compound; symmetry; case; functional; strain-induced change in total energy [meV per atom]; avg. in-plane stress (+ = tension) [GPa]
Al3BN4; P-43m; -0.5% biaxial strain in the (110) plane; MS0; 0.982; -2.777